formula; symmetry; system; theory; c [Å]; ⟨d⟩ from the doped site to its 4 NNs [Å]; change in cell volume per atom [%]
tetragonal scheelite bismuth vanadium tetraoxide; No. 88; W-for-vanadium substitution (W_V), 1 out of 4; DFT-r2SCAN; 11.55; 1.817; 2.479